Simulation summary

[r2SCAN ΔSCF] beta-Ga2O3 in C2/m, S on O's site next to S on O's site, charge +2, on the O site with 3 Ga at 1.84 to 1.94 Å, atom: O with 4 Ga at 1.90 to 2.09 Å, 3.0 Å from the defect (remark: such values missed their lab check): O 1s core-level shift relative to the same site in the perfect crystal = 0.78 eV, O 1s XPS chemical shift vs. the mean of all oxygen sites in the defect-free crystal = 0.89 eV, initial-state term of ΔEB(O 1s) (defective minus perfect crystal, same site) = 0.93 eV, final-state term of the O 1s CLS (referenced to the equivalent site in the defect-free bulk) = -0.15 eV
[r2SCAN ΔSCF on r2SCAN+rVV10 geometries] clean (110) surface of In0.5Ga0.5As, C atom (bonded to 3 H and N; one of 2 alike) of intact adsorbed SiMe3(NMe2), surface coverage 0.69 nm⁻² (remark: its lab check passed, but had no case like this; the alloy is an ordered stand-in): C 1s core ionization energy (relative to the vacuum level of the surface with no adsorbate, calibrated using one experimental peak) = 290.55 eV